| formula | space group | functional | remark | energy of mixing from Ga2Te5 and Al2Te5 in the I4/m structure [meV/atom] |
|---|---|---|---|---|
| AlGaTe5 | I-4 | PBEsol+D3(BJ) | doubtful: it includes the strain energy of another functional's geometry | 0.718 |